DFT results

Compound	Case	Method	Remark	Thermodynamic energy threshold E_thr at 0 K [eV]
the gas-phase dissociative ionization e⁻ + TaCl4(NHMe) → TaCl4 + NHMe⁺ (rearranged) + 2 e⁻	-	r2SCAN-D4//ωB97X-D3(BJ)	not checked against measurements	9.56
gas-phase dissociative electron attachment e⁻ + AlMe(NH3) → Al(NH3)⁻ (as loosely held pieces) + CH3	-	PBE0-D3(BJ)//ωB97X-D3(BJ)	not checked against measurements	2.66
the gas-phase dissociative electron attachment e⁻ + GeHI → GeI + H⁻	-	PBE0-D3(BJ)//ωB97X-D3(BJ)	not checked against measurements	2.05
gas-phase DEA reaction ScCl₃ + e⁻ → ScCl₂⁻ + Cl	-	B2GP-PLYP-D3(BJ)//ωB97X-D3(BJ)	not checked against measurements	3.68
gas-phase ion-pair formation e⁻ + 4-ClC6H4NH2 → C6H4Cl⁺ (SMILES Clc1cc[c]cc1) + NH2⁻ + e⁻	parent molecule: 4-chloroaniline	ωB97M-V//ωB97X-D3(BJ)	not checked against measurements	12.20
the gas-phase dissociative ionization e⁻ + tBuOH → (CH3)2COH + CH3⁺ + 2 e⁻	parent molecule: tert-butanol	PBE0-D3(BJ)//ωB97X-D3(BJ)	-	13.41
gas-phase dissociative ionization e⁻ + nPrSH → nPr⁺ (rearranged) + SH + 2 e⁻	parent molecule: 1-propanethiol	B2GP-PLYP-D3(BJ)//ωB97X-D3(BJ)	not checked against measurements	10.23
C⁻ + I channel of DEA to gaseous CI	-	ωB97M-V//ωB97X-D3(BJ)	not checked against measurements	1.23
gas-phase dissociative ionization e⁻ + Ti(NEt2)2 → Ti(NEt2)⁺ (rearranged) + NEt2 + 2 e⁻	-	PBE0-D3(BJ)//ωB97X-D3(BJ)	not checked against measurements	8.96
reaction BHCl(g) + e⁻ → BCl⁺(g) + H⁻(g) + e⁻	-	PBE0-D3(BJ)//ωB97X-D3(BJ)	not checked against measurements	12.00
the gas-phase dissociative ionization e⁻ + WO2Cl → WOCl + O⁺ + 2 e⁻	-	r2SCAN-D4//ωB97X-D3(BJ)	not checked against measurements	21.02
reaction ReOF₂(g) + e⁻ → ReF₂⁺(g) + O⁻(g) + e⁻	-	ωB97M-V//ωB97X-D3(BJ)	not checked against measurements	14.39
gas-phase dissociative ionization e⁻ + Se(SiMe3) → Se + SiMe3⁺ + 2 e⁻	-	PBE0-D3(BJ)//ωB97X-D3(BJ)	not checked against measurements	9.68
reaction ZrF₂(OH)₂(g) + e⁻ → ZrF(OH)₂⁺(g) + F⁻(g) + e⁻	-	B2GP-PLYP-D3(BJ)//ωB97X-D3(BJ)	not checked against measurements	10.17
gas-phase dissociative electron attachment e⁻ + PH2(NHtBu) → PH(NHtBu) + H⁻	-	r2SCAN-D4//ωB97X-D3(BJ)	not checked against measurements	2.35
gas-phase ion-pair formation e⁻ + AlMe2Et → AlMe2⁺ + C2H5⁻ + e⁻	-	ωB97M-V//ωB97X-D3(BJ)	not checked against measurements	9.60
gas-phase dissociative ionization e⁻ + ZrCl(OMe)3 → ZrCl(OMe)2 + OCH3⁺ (rearranged) + 2 e⁻	-	B2GP-PLYP-D3(BJ)//ωB97X-D3(BJ)	not checked against measurements	12.14
the gas-phase dissociative ionization e⁻ + TeHEt → TeH⁺ + C2H5 + 2 e⁻	-	CCSD(T)//ωB97X-D3(BJ)	not checked against measurements	11.12
gas-phase dissociative electron attachment e⁻ + SnCl2(OMe) → SnCl2 + OCH3⁻	-	ωB97M-V//ωB97X-D3(BJ)	not checked against measurements	-0.20
gas-phase ion-pair formation e⁻ + RuMe(CO)2 → RuMe(CO)⁻ + CO⁺ + e⁻	-	r2SCAN-D4//ωB97X-D3(BJ)	not checked against measurements; a ground state's spin is unsure	14.62
the gas-phase dissociative ionization e⁻ + NS → N + S⁺ + 2 e⁻	-	ωB97M-V//ωB97X-D3(BJ)	not checked against measurements	15.27
gas-phase DEA reaction WBr₃ + e⁻ → WBr₂⁻ + Br	-	B2GP-PLYP-D3(BJ)//ωB97X-D3(BJ)	not checked against measurements; a ground state's spin is unsure	1.97
gas-phase dissociative electron attachment e⁻ + Ru(allyl)Cl(CO) → RuCl(CO)⁻ + allyl	-	r2SCAN-D4//ωB97X-D3(BJ)	not checked against measurements	0.75
electron-impact polar dissociation of BaCl gas to Cl⁻ + Ba⁺	-	ωB97M-V//ωB97X-D3(BJ)	not checked against measurements	6.21